Calculated properties

According to DFT (r2SCAN), Cu substituting for Ni at the Σ3 (111)[1-10] symmetric tilt grain boundary in CsCl-type NiAl (3.52 at/nm² of solute) has a minimum Cu-Ni distance of 2.35 Å, a minimum Cu-Al distance of 2.42 Å, a Bader charge of the Cu solute of -1.56 e and a normal expansion relative to the clean grain boundary of 0.03 Å.